We ran r²SCAN on ordered Sr₀.₅Ca₀.₅Si (Amm2, no. 38) and found that its optical absorption per unit volume of a small spherical particle in water between 400 and 700 nm is 10 μm²/μm³ and its optical absorption per unit volume of a small spherical particle in water between 700 and 1350 nm is 6.8 μm²/μm³.
When KTl₂InBr₆ (R3̄, no. 148) is calculated with r²SCAN+rVV10, the centre of gravity of the occupied In 5s states with respect to the top of the valence band is -5.80 eV, the 5p orbital population per In atom (occupied states) is 1.5, the 4p orbital population per Br atom (occupied states) is 5.4 and the centre of gravity of the occupied Br 4p states with respect to the top of the valence band is -1.36 eV.
When Sc3Ni2Zn3 (P-62m) is calculated with r²SCAN, the bulk modulus B_0 is 95 GPa.
When K₂LiSnF₆ (R3̄m, no. 166) is calculated with HSE06, the calculated minimum direct band gap is 3.66 eV, the bandgap calculated with spin–orbit coupling (SOC) is 3.52 eV and the calculated minimum vertical band gap in the presence of SOC is 3.66 eV.
When Ho2SiO4Se (Pbcm) is calculated with r²SCAN shifted to the HSE06 gap (remark: 4f levels left out), the direct-transition absorption onset at α = 1 × 10⁴ cm⁻¹ is 3.81 eV, the calculated excess of the optical onset over the energy gap is 0.09 eV, the direct-transition absorption onset at α = 10 × 10⁴ cm⁻¹ is 3.95 eV, the 589 nm absorption coefficient due to k-conserving transitions is 0.00 per μm and the η_max of an ideal 0.5 μm thick solar cell (direct transitions only) is 0.2 %.
We ran r²SCAN on Ti₅Ru₆Al (Immm, no. 71) and found that its ρλ along the worst axis is 25.7 ×10⁻¹⁶ Ω m².
When Sc₂NiGa₈ (P4/mmm, no. 123) is calculated with r²SCAN, the interband ε_2 at 0.5 eV is 49, the interband ε_2 at 0.75 eV is 40, the interband ε_2 at 1 eV is 38, the interband ε_2 at 1.25 eV is 34, the interband ε_2 at 1.5 eV is 31 and the interband ε_2 at 2 eV is 32.
We ran r²SCAN+U on YCrMoO₆ (P3̄1c, no. 163) and found that its magnetic moment is 0.33 μB/atom.